DFT results

At the ωB97X-D3(BJ) level, gaseous RuOF4⁻ (doublet, anion of: tetrafluorooxoruthenium) (remark: a ground state's spin is unsure) shows a maximum F–Ru–O valence angle of 116 °.